When the LaAgOSe(100) surface (P4/nmm, no. 129) (10.2 Å slab) is calculated with PBEsol, the VBM depth below vacuum is 3.7 eV. When Zr2ScPt3Zn3 (Amm2, no. 38) is calculated with r2SCAN, the bulk modulus B is 148 GPa. When a Ga_Ge center (3-fold site) in ZrGe2N4 (R3m, no. 160) (1 in every 8 substituted) is calculated with PET-OMat-S (machine-learned potential), the substitution energy is 0.3 eV. When Hf2Pd3In (P-3m1) is calculated with BEEF-vdW (remark: doubtful: it includes the strain energy of another functional's geometry), the formation enthalpy is -0.6 eV per atom. When S substituting for B (next to 2 B) in W3RhB3 (Cmcm) (1 in 18) is calculated with r²SCAN-L (remark: doubtful: it includes the strain energy of another functional's geometry), the substitution energy is 4.1 eV. When a (010)-oriented film of Au5Cu (film thickness ca. 8 Å, Miller–Bravais indices {11-20} in the hexagonal parent, Pd substitution at the outermost Au positions) is calculated with optPBE-vdW, the DOS near EF (about ±0.2 eV) is 0.417 states/eV per atom. We ran LDA on a Li_Na center (next to 4 As, 5 Na and 3 Tl) in Na2TlAs (P21/m, no. 11) (1 in every 24 substituted) (remark: doubtful: it includes the strain energy of another functional's geometry) and found that its substitution energy is -0.2 eV. We ran LDA on GaAl4As2Sb3 (Cm, no. 8) and found that its effective mass of electrons is 0.36 mₑ. When In6TeS2Se3 (Cm, no. 8) is calculated with LDA (remark: doubtful: the gap is so narrow that the bands may be inverted), the mh* (harmonic average over directions) is 0.113 mₑ. We ran optPBE-vdW on ZrSn2SSe5 (Cm, no. 8) (remark: doubtful: it includes the strain energy of another functional's geometry) and found that its formation enthalpy is -0.7 eV per atom. We ran HSEsol on the Mn2Fe3Pd3Ni2(110) surface (P4mm, no. 99) (3.8 Å slab) (remark: not the ground state) and found that its total magnetic moment per atom is 2.2 μB/atom. When a Na_Rb center in RbKPtTe2 (Imm2, no. 44) (1 in every 8 substituted) is calculated with HISS, the computed maximum bandgap in the neighbourhood of the Fermi energy is 1.813 eV and the computed E_LUMO − E_HOMO is 1.813 eV. We ran r²SCAN+D3(BJ) on a 2D slab of Mo2SeTe3 (Pm, no. 6) (number of layers: 1) and found that its DOS near EF (about ±0.2 eV) is 0.208 states/eV per atom. We ran mBEEF on the RhNbO4(110) surface (I41md, no. 109) (11.9 Å slab) (remark: doubtful: it includes the strain energy of another functional's geometry) and found that its surface energy γ is 1.1 J m⁻². We ran r2SCAN on a (110) slab of barium vanadium sulfide (BaVS3) (Cmc21, no. 36) (11.5 Å slab) (remark: doubtful: this method may have relaxed the cell to another structure than the given one) and found that its VBM depth below vacuum is 4.0 eV. When a neutral C-on-Si antisite in Sc3SiC (Pm-3m) (35-atom cell, from the pure elements) is calculated with PBEsol, the defect formation energy is 4.2 eV.